DFT results

| Formula | Theory | Remark | Reaction energy (each species adsorbed separately) [eV] |
|---|---|---|---|
| dissociation of HfCl<sub>3</sub>* into HfCl<sub>2</sub>* and Cl* on the Si-terminated HfSi(210) surface (lattice parameters b < c < a) | RPBE//rev-vdW-DF2 | this method puts whole depositions too far uphill | 0.62 |